Simulation summary

crystal; symmetry; system; functional; remark; E_surf [J/m^2]
TaSn; P213, No. 198; (001) surface, 13.5 Å slab; DFT (PBEsol); -; 1.56
CaY3; P-6m2, No. 187; (11-20) surface, 5.4 Å slab; PET-OMat-S (machine-learned potential); -; 0.79
Hf2InN; R3m, No. 160; (11-20) surface, 4.8 Å slab; DFT (PBEsol); -; 1.90
InAl2Sb3; Imm2; (010) surface, 20.0 Å film; DFT (PBEsol); -; 0.62
Sc2HfB6; P6/mmm; (10-10) surface, 14.1 Å film; HSE06 hybrid DFT; doubtful: it includes the strain energy of another functional's geometry; 3.31
UCoP2; P4/nmm, No. 129; (100) surface, 3.7 Å slab; DFT (PBEsol); -; 1.73
Pt3Ge2Si2; C2/m, No. 12; (001) surface, 10.0 Å slab; r2SCAN+SOC; doubtful: it includes the strain energy of another functional's geometry; 1.24
ScCo4Sn2Ge4; I-42m, No. 121; (001) surface, 12.4 Å slab; r2SCAN+rVV10; -; 1.58
CaMg2Ir; Cmcm; (100) surface, 10.6 Å film; HSE06 hybrid DFT; doubtful: it includes the strain energy of another functional's geometry; 1.04
Ga2MnWO8; Cmmm, No. 65; (010) surface, 10.0 Å slab; DFT (PBEsol); -; 0.29
Pt2Au2Cu3; P-1; (100) surface, 8.1 Å film; DFT-LDA; doubtful: it includes the strain energy of another functional's geometry; 1.88
TaNbC2; I41/amd; (001) surface, 11.1 Å film; OFR2; doubtful: it includes the strain energy of another functional's geometry; 1.66
Na2Fe2OSe2; I4/mmm; (100) surface, 6.0 Å film; r2SCAN meta-GGA; -; 0.71
UTcC2; Pnma, No. 62; (001) surface, 5.5 Å slab; r2SCAN+D3(BJ); -; 3.13
LaYFe2CGe2; Cm; (010) surface, 4.0 Å film; PET-OMat-S (machine-learned potential); -; 1.47
TaMn; Pm-3m; (110) surface, 8.6 Å film; r2SCAN meta-GGA; -; 2.93